Computed values

| crystal | symmetry | case | functional | remark | result |
|---|---|---|---|---|---|
| CaLu2HfSe6 | C2 | neutral Se vacancy, Se-rich | r2SCAN meta-GGA | - | formation energy 3.8 eV |
| Co2FeTi | P4/mmm | (1 0 1) surface | r2SCAN meta-GGA | - | work function 4.3 eV |
| BaMg16Zn15Te32 | P-42m | - | HSEsol | - | ΔEf -0.8 eV per atom |
| Ga3Ni2 | P-3m1 | (11-20) surface, no spin | r2SCAN meta-GGA | - | surface formation energy 1.4 J/m² |
| BePb2Si2O7 | P-42_1m | - | r2SCAN meta-GGA | - | modulus of rigidity 50 GPa; Young's modulus 128 GPa |
| Na2AuAs | Cmcm | - | r2SCAN meta-GGA | - | modulus of rigidity 18 GPa; Young's modulus 45 GPa |
| AlMn2B | Cmcm | - | r2SCAN meta-GGA | - | ΔEf -0.3 eV per atom |
| BeCu6Mg6 | R-3m | - | r2SCAN meta-GGA | - | net magnetization 0.0 μB per atom |
| Ga5V4O16(PO4)·H2O | P1 | - | an optimally tuned hybrid (PBE-based) | - | SR exact-exchange weight from optimal tuning 22.4 %; mean-square spread of the Wannier orbital chosen for optimal tuning 1.05 Å² |
| L21 TiFe2Ge | - | - | TASK | - | computed TASK lowest direct band gap minus fundamental band gap 0.04 eV |
| Ti8C2N | C2/m | interstitial He | r2SCAN meta-GGA | in a cell of 22 atoms | He binding energy (one added atom) -2.21 eV; excess volume of the cell with one added He atom over the pristine cell 3.7 Å³ |
| CaB4O7 | Pnma | - | r2SCAN meta-GGA | - | modulus of rigidity 118 GPa; Young's modulus 280 GPa |